Computed values

Calculations on tetrakis(dimethylamido)hafnium adsorbed on a full inhibitor layer of ethanol (bound by EtOH → C2H5O* + ½ H2; 5.4 per nm²), less one molecule per cell, on pristine Co(0001) (1.47 nm² surface unit cell, gas-phase pressure of 10 Pa) with transition-state theory on optB88-vdW//r²SCAN+rVV10 (remark: not checked against measurements; the reference layer relaxed to a lower form; with estimated vibrations) yield a lg θeq for molecular adsorption at 250 °C, with no reactions considered of -8.1.

Calculations on MoCl5 adsorbed on a full inhibitor layer of CF3COOH (bound by CF3COOH + NH2* → C2O2F3* + NH3; 3.4 per nm²), less one molecule per cell, on amorphous Si3N4 with surface densities of 4.3 NH2 and 4.3 NH per nm² (1.16 nm² surface unit cell, gas-phase pressure of 10 Pa) with transition-state theory on r²SCAN+rVV10 (remark: not checked against measurements; one patch of a glass that a learned potential made; the slab has a lower form; with estimated vibrations) yield a lg θeq for molecular adsorption at 400 °C, with no reactions considered of -5.7.

Calculations on (1-ethyl-1,4-cyclohexadiene)(ethylbenzene)ruthenium adsorbed on a full inhibitor layer of acetylacetone (enol) (bound by Hacac → C5H7O2* + ½ H2; 2.5 per nm²), less one molecule per cell, on pristine Ru(0001) (1.57 nm² surface unit cell, gas-phase pressure of 10 Pa) with transition-state theory on r²SCAN+rVV10 (remark: not checked against measurements; with estimated vibrations) yield a lg θeq for molecular adsorption at 250 °C, with no reactions considered of -3.7.

Calculations on (cyclopentadienyl)tris(dimethylamido)hafnium adsorbed on a full inhibitor layer of acetic acid (bound by AcOH + OH* → C2H3O2* + H2O; 6.7 per nm²), less one molecule per cell, on amorphous HfO2 with 6.7×10¹⁴ OH/cm² (1.19 nm² surface unit cell, gas-phase pressure of 10 Pa) with transition-state theory on optB88-vdW//r²SCAN+rVV10 (remark: not checked against measurements; a better pose may have been missed; one patch of a glass that a learned potential made; with estimated vibrations) yield a lg θeq for molecular adsorption at 250 °C, with no reactions considered of -6.4.

With transition-state theory on optB88-vdW//r²SCAN+rVV10, we obtain for tetrakis(dimethylamido)hafnium adsorbed on a full inhibitor layer of bis(dimethylamino)dimethylsilane (bound by SiMe2(NMe2)2 → SiC4H12N* + C2H6N*; 1.1 per nm²), less one molecule per cell, on clean TiN(100) (1.78 nm² surface unit cell, gas-phase pressure of 10 Pa) (remark: not checked against measurements; with estimated vibrations) a lg θeq for molecular adsorption at 250 °C, with no reactions considered of 0.0.

Calculations on tricarbonyl(trimethylenemethane)ruthenium adsorbed on amorphous InGaZnO4 with 6.9×10¹⁴ OH/cm² (1.16 nm² surface unit cell, gas-phase pressure of 10 Pa) with transition-state theory on rev-vdW-DF2//r²SCAN+rVV10 (remark: not checked against measurements; one patch of a glass that a learned potential made; the slab has a lower form) yield a lg θeq for molecular adsorption at 250 °C, with no reactions considered of -7.2.

With transition-state theory on HSE06-D3(BJ)//r²SCAN+rVV10, we obtain for tricarbonyl(1,3-cyclohexadiene)ruthenium adsorbed on a full inhibitor layer of (dimethylamino)trimethylsilane (bound by SiMe3(NMe2) + H* → SiC3H9* + C2H7N; 0.7 per nm²) on SiOCH model surface of methylated a-SiO2 (2.8 Si-CH3/nm², 1.4 OH/nm²) (1.45 nm² surface unit cell, gas-phase pressure of 10 Pa) (remark: not checked against measurements; one patch of a glass that a learned potential made; the slab may have a lower form; with estimated vibrations) a lg θeq for molecular adsorption at 250 °C, with no reactions considered of -8.3.

Calculations on MoCl5 adsorbed on a full inhibitor layer of bis(dimethylamino)dimethylsilane (bound by SiMe2(NMe2)2 + H* → SiC4H12N* + C2H7N; 3.1 per nm²), less one molecule per cell, on amorphous Ta2O5 with 4.7 OH per nm² (1.27 nm² cell, gas at 10 Pa) with transition-state theory on rev-vdW-DF2//r²SCAN+rVV10 (remark: not checked against measurements; one patch of a glass that a learned potential made; the adsorbed precursor is ionized, so this holds only at about one per cell; the slab has a lower form; with estimated vibrations) yield a lg θeq for molecular adsorption at 400 °C, with no reactions considered of -7.2.

With transition-state theory on rev-vdW-DF2//r²SCAN+rVV10, we obtain for MoCl5 adsorbed on a full inhibitor layer of 1-octanethiol (bound by OctSH + OH* → C8H17S* + H2O; 4.5 per nm²), less one molecule per cell, on amorphous Al2O3 with 7.2 OH per nm² (1.11 nm² cell, gas at 10 Pa) (remark: not checked against measurements; one patch of a glass that a learned potential made; the slab has a lower form; with estimated vibrations) a lg θeq for molecular adsorption at 400 °C, with no reactions considered of -7.7.

Calculations on tricarbonyl(trimethylenemethane)ruthenium adsorbed on a full inhibitor layer of butanal (bound by butanal → C4H7O* + ½ H2; 5.9 per nm²) on bare Mo(110) (1.54 nm² cell, gas at 10 Pa) with transition-state theory on r²SCAN+rVV10 (remark: not checked against measurements; with estimated vibrations) yield a lg θeq for molecular adsorption at 250 °C, with no reactions considered of -9.8.

Calculations on bis(tert-butylimido)bis(dimethylamido)molybdenum adsorbed on a full inhibitor layer of butanethiol (bound by BuSH → C4H9* + S* + ½ H2; 2.7 per nm²), less one molecule per cell, on pristine W(110) (1.48 nm² surface unit cell, gas-phase pressure of 10 Pa) with transition-state theory on rev-vdW-DF2//r²SCAN+rVV10 (remark: not checked against measurements; with estimated vibrations) yield a lg θeq for molecular adsorption at 250 °C, with no reactions considered of -8.0.

With transition-state theory on optB88-vdW//r²SCAN+rVV10, we obtain for tricarbonyl(trimethylenemethane)ruthenium adsorbed on hydroxylated m-ZrO2(-111) slab carrying 4.5 bridging OH per nm² (1.33 nm² surface unit cell, gas-phase pressure of 10 Pa) (remark: not checked against measurements) a lg θeq for molecular adsorption at 250 °C, with no reactions considered of -6.6.

With transition-state theory on r²SCAN+rVV10, we obtain for benzotriazole adsorbed on bare Cu(111) (0.88 nm² cell, gas at 10 Pa) a lg θeq for molecular adsorption at 250 °C, with no reactions considered of -3.4.

With transition-state theory on rev-vdW-DF2//r²SCAN+rVV10, we obtain for HfCl4 adsorbed on a full inhibitor layer of aniline (bound by aniline → C6H6N* + H*; 4.5 per nm²) on bare C54-TiSi2(001) (1.57 nm² cell, gas at 10 Pa) (remark: not checked against measurements; the slab has a lower form; with estimated vibrations) a lg θeq for molecular adsorption at 250 °C, with no reactions considered of -11.7.

With transition-state theory on ωB97M-V//r²SCAN+rVV10, we obtain for tricarbonyl(cycloheptatriene)molybdenum adsorbed on amorphous TiO2 with 4.1×10¹⁴ OH/cm² (1.46 nm² surface unit cell, gas-phase pressure of 10 Pa) (remark: not checked against measurements; one patch of a glass that a learned potential made) a lg θeq for molecular adsorption at 250 °C, with no reactions considered of -4.8.

Calculations on dimethylbis(methylcyclopentadienyl)hafnium adsorbed on Si(100)-(2×1), with one H on each dimer atom (1.18 nm² cell, gas at 10 Pa) with transition-state theory on r²SCAN+rVV10 (remark: not checked against measurements; crowded by its periodic images) yield a lg θeq for molecular adsorption at 250 °C, with no reactions considered of -8.9.